formula & symmetry & functional & enthalpy of formation [eV atom⁻¹] \\
\hline
Sr4CaCl10 & R-3m & HSE06 & -2.64 \\
KSrTa$_{2}$O$_{6}$ & P4/mmm, #123 & r²SCAN+rVV10 & -3.14 \\